{"formula": "Hg2CdZnS4", "sg": "I-4", "case": "temperature: 600, bands: hse06, carriers: electrons, doping: 19", "xc": "strained cells' stresses (r2SCAN+rVV10)", "longitudinal modulus used as AMSET input [GPa]": 91}
{"formula": "orthorhombic K2PtSe2", "sg": "Immm", "xc": "strained cells' stresses (r2SCAN+rVV10)", "longitudinal modulus used as AMSET input [GPa]": 62}
{"formula": "CaBeSi2As4", "sg": "I-4", "xc": "strained cells' stresses (r2SCAN)", "longitudinal modulus used as AMSET input [GPa]": 82}
{"formula": "ZnSc2O4", "sg": "Fd-3m", "xc": "strained cells' stresses (r2SCAN+rVV10)", "longitudinal modulus used as AMSET input [GPa]": 275}
{"formula": "CaCo2O4", "sg": "Pnma", "xc": "strained cells' stresses (r2SCAN)", "longitudinal modulus used as AMSET input [GPa]": 391}
{"formula": "rhombohedral LaPaS4", "sg": "R-3m", "xc": "strained cells' stresses (r2SCAN)", "longitudinal modulus used as AMSET input [GPa]": 125}
{"formula": "tetragonal AgZn2GaS4", "sg": "I-42m", "xc": "strained cells' stresses (r2SCAN)", "longitudinal modulus used as AMSET input [GPa]": 112}
{"formula": "trigonal BaMgO2", "sg": "P3121", "xc": "strained cells' stresses (r2SCAN)", "longitudinal modulus used as AMSET input [GPa]": 143}
{"formula": "Na2SiSe3", "sg": "Cmc21", "xc": "strained cells' stresses (r2SCAN)", "longitudinal modulus used as AMSET input [GPa]": 39}
{"formula": "trigonal Pb2Sb2Te4S", "sg": "P-3m1", "case": "temperature: 600, bands: hse06, carriers: electrons, doping: 19", "xc": "strained cells' stresses (r2SCAN+rVV10)", "longitudinal modulus used as AMSET input [GPa]": 66}
{"formula": "orthorhombic PbSnS2", "sg": "Pmc21", "xc": "strained cells' stresses (r2SCAN+rVV10)", "longitudinal modulus used as AMSET input [GPa]": 65}
{"formula": "hexagonal Ba3BiBO3", "sg": "P63/mmc", "case": "temperature: 900, bands: hse06, carriers: holes, doping: 19", "xc": "strained cells' stresses (r2SCAN+rVV10)", "longitudinal modulus used as AMSET input [GPa]": 87}
{"formula": "tetragonal ordered Mg0.5Hg0.5Te", "sg": "I-42d", "case": "temperature: 600, bands: hse06, carriers: holes, doping: 19", "xc": "strained cells' stresses (r2SCAN)", "longitudinal modulus used as AMSET input [GPa]": 56}
{"formula": "TlBrF", "sg": "Pm", "xc": "strained cells' stresses (r2SCAN)", "longitudinal modulus used as AMSET input [GPa]": 28}
{"formula": "AgZn2InSe4", "sg": "I-42m", "xc": "strained cells' stresses (r2SCAN)", "longitudinal modulus used as AMSET input [GPa]": 85}
{"formula": "Sr2Ti3O8", "sg": "C2/m", "xc": "strained cells' stresses (r2SCAN+U)", "longitudinal modulus used as AMSET input [GPa]": 193}